Simulation summary

| formula | symmetry | functional | electron band mass [m_e] |
|---|---|---|---|
| CuAgIn2S2Se2 | P1 | TASK | 0.14 |
| As1 O4 Sc1 | I4₁/a | mBEEF | 1.01 |
| KLuO2 | P63/mmc | TASK | 0.74 |
| Hf1 S2 Se2 Sn1 | P3̄m1 | r2SCAN+D3(BJ) | 0.42 |